First-principles data

Calculations on W substituting for Ga together with added H near the amorphous SiO2/amorphous InGaZnO4 interface (structural model 2) (distance from interface 1 into the amorphous InGaZnO4: 1.8 Å) with HSE06 (remark: one site in one model; includes a wider rearrangement of the stack; an unsure charge correction; the passivant doesn't stay bonded at the defect; not checked against measurements) yield a binding energy (positive if bound) relative to interstitial H 5.0 Å into the amorphous InGaZnO4 (Fermi level at the VBM of amorphous InGaZnO4) of -0.12 eV, a binding energy (positive if bound) relative to interstitial H 5.0 Å into the amorphous InGaZnO4 (Fermi level at mid-gap of amorphous InGaZnO4) of -0.12 eV and a binding energy (positive if bound) relative to interstitial H 5.0 Å into the amorphous InGaZnO4 (Fermi level at the CBM of amorphous InGaZnO4) of -0.12 eV.